Computed values

Calculations on tetragonal ordered CdSe0.5S0.5 in P-4m2 with PBE0 (remark: doubtful: it includes the strain energy of another functional's geometry) yield an energy of mixing from CdSe and CdS in the F-43m structure of 6.006 meV/atom.